Calculations on BCFSr (Cmce) with DFT (r2SCAN) yield a shear modulus G of 72 GPa and a Young's modulus of 178 GPa. With DFT (r2SCAN), we obtain for GaInTe4Tl2 (I-42m) a D_calc of 6.94 g/cm³, a formation energy with respect to competing phases of 2 meV/atom and an atomisation energy per atom of 2.78 eV/atom.